Calculated properties

Calculations on the reaction TaClBr2(g) → TaBr2(g) + Cl(g) with r²SCAN-D4//ωB97X-D3(BJ) (remark: not checked against measurements; a ground state's spin is unsure) yield a bond dissociation energy at 0 K of 4.82 eV.